compound	space group	method	remark	theoretical energy gap [eV]	observed
monoclinic LiTcO4	P21/c	HSE	-	4.6	-
orthorhombic AlSiCN	Pmc21	r²SCAN	-	3.2	-
monoclinic RbYMnWO6	P21	HSE	-	3.3	-
hexagonal CsMgBr3	P63/mmc	HSE	-	5.5	-
tetragonal Ag2HgSiS4	I-42m	r²SCAN	-	0.8	-
monoclinic BaBi2O4	C2/m	HSE	-	3.8	-
FeB-type LaSi	-	r²SCAN	-	0.0	band gap 0 eV (metallic, no gap)
tetragonal Na3AuO2	P42/mnm	HSE	-	3.0	-
monoclinic AlNbO4	-	r²SCAN	-	4.0	-
tetragonal ThBC	P4122	r²SCAN	-	0.0	-
monoclinic Ag2Ga2Te3S	C2	an optimally tuned hybrid with spin-orbit coupling	-	1.6	-
InAlN2	Pmc21	HSE	-	2.5	Al0.5In0.5N (alloy, wurtzite, P63mc): optical gap 2.56 eV (film, sputtered on sapphire, degenerate n-type 10^20-10^21 cm-3, Burstein-Moss shifted)
hexagonal Mn3N	P6322	r²SCAN	-	0.0	-
triclinic Li2SbS3	P-1	HSE	-	2.6	-
monoclinic Nb2TeSe2	P21/m	r²SCAN	-	0.0	-
triclinic P4O7Se	P-1	G0W0 with spin-orbit coupling	-	6.2	-
orthorhombic CdSiAsP	I212121	DD-RSH-CAM with spin-orbit coupling	-	1.8	-
monoclinic Tl3S2	P21/m	HSE	-	1.2	-
monoclinic Li2Cd2O3	C2/m	HSE	-	1.6	-
CaWO4	I41/a	r2SCAN+U	-	4.7	-
orthorhombic As2O5	-	HSE	-	3.8	-
xenotime-type ScAsO4	-	r²SCAN	-	4.7	-
orthorhombic TiAlSi	Cmcm	r²SCAN	-	0.0	-
anti-Ruddlesden–Popper Ca4As2O	-	HSE	-	1.9	-
orthorhombic Na2BeCl4	Pnma	HSE	-	7.0	-
trigonal ErCrTeO6	P-31c	HSE	4f levels left out	4.6	-
Pt2Sc2O7	Fd-3m	r²SCAN	-	2.2	-
tetragonal Ca4As2S	I-42d	HSE	-	2.4	-
tetragonal CaB2C2	I4/mcm	HSE	-	1.0	-
CaSnSe2	P4/mmm	HSE	without spin-orbit coupling	0.0	-
tetragonal Fe2BeSi	I4/mmm	r²SCAN	-	0.0	-
rhombohedral LiErS2	R-3m	GW (G0W0 from r2SCAN)	4f levels left out	3.6	-